{"compound": "Ba2LuAsO6", "space_group": "Fm-3m", "method": "vdW-DF2", "B0 [GPa]": 127}